Simulation summary

optB88-vdW on rev-vdW-DF2 geometries run on bare Ti(0001), ordered monolayer of the carboxylic acid C7H6O2 (R-COOH → RCOO* + ½ H2, R = phenyl), 3.85 molecules per nm², 2 per cell (remark: not checked against measurements; r2SCAN+rVV10's magnetism here may be an artefact; a carboxylate has bent over, and binds through its carbon too; without spin, though the layer may be magnetic) finished: per-molecule reaction energy ΔEr (from the uncoated surface and gaseous reactant, ΔEr < 0 favorable) = -5.34 eV
rev-vdW-DF2 run on bare Ni(111), ordered monolayer of the alkyne C12H5F17 (R-C≡CH → RCC* + ½ H2, R = 1H,1H,2H,2H-perfluorodecyl), 2.4 molecules per nm², 1 per cell (remark: not checked against measurements) finished: per-molecule reaction energy ΔEr (from the uncoated surface and gaseous reactant, ΔEr < 0 favorable) = -2.55 eV, grafting energy per unit area from the vapour onto the ungrafted surface (negative = favourable) = -6.1 eV/nm², work function of the bare surface = 5.37 eV
optB88-vdW on rev-vdW-DF2 geometries run on pristine Cu(110), ordered monolayer of the amine C8H19N (R-NH2 → RNH2*, R = octyl), Γ = 5.58 molecules nm⁻², 1/cell (remark: not checked against measurements; a thicker slab binds a little more weakly) finished: per-molecule reaction energy ΔEr (from the uncoated surface and gaseous reactant, ΔEr < 0 favorable) = -1.59 eV
rev-vdW-DF2 run on pristine Ag(111), ordered monolayer of the phosphonic acid C2H7O3P (R-PO(OH)2 → RPO3H* + ½ H2, R = ethyl), Γ = 3.47 molecules nm⁻², 1/cell (remark: not checked against measurements) finished: per-molecule reaction energy ΔEr (from the uncoated surface and gaseous reactant, ΔEr < 0 favorable) = -1.18 eV, grafting energy per unit area from the vapour onto the ungrafted surface (negative = favourable) = -4.1 eV/nm², work function of the bare surface = 4.80 eV
BEEF-vdW on rev-vdW-DF2 geometries run on pristine (110) face of NiAl, ordered monolayer of the carboxylic acid C12H24O3 (R-COOH → RCOO* + ½ H2, R = 11-hydroxyundecyl), Γ = 3.46 molecules nm⁻², 2/cell (remark: not checked against measurements) finished: per-molecule reaction energy ΔEr (from the uncoated surface and gaseous reactant, ΔEr < 0 favorable) = -2.19 eV, work function of the bare surface = 4.89 eV
r²SCAN+rVV10 on rev-vdW-DF2 geometries run on pristine Rh(111), ordered monolayer of the alkyne C8H6 (R-C≡CH → RCC* + ½ H2, R = phenyl), Γ = 4.02 molecules nm⁻², 2/cell (remark: not checked against measurements) finished: per-molecule reaction energy ΔEr (from the uncoated surface and gaseous reactant, ΔEr < 0 favorable) = -2.66 eV, work function of the bare surface = 5.25 eV
r²SCAN+rVV10 on rev-vdW-DF2 geometries run on bare wurtzite ZnO(10-10), ordered monolayer of the thiol C11H24OS (R-SH → RS* + H*, R = 11-hydroxyundecyl, H* on a surface anion), Γ = 3.98 molecules nm⁻², 2/cell (remark: not checked against measurements) finished: per-molecule reaction energy ΔEr (from the uncoated surface and gaseous reactant, ΔEr < 0 favorable) = -2.94 eV
BEEF-vdW on rev-vdW-DF2 geometries run on pristine Pt(111), ordered monolayer of the phosphonic acid C18H39O3P (R-PO(OH)2 → RPO3* + H2, R = octadecyl), Γ = 4.28 molecules nm⁻², 2/cell (remark: not checked against measurements) finished: per-molecule reaction energy ΔEr (from the uncoated surface and gaseous reactant, ΔEr < 0 favorable) = -0.44 eV, work function of the bare surface = 5.92 eV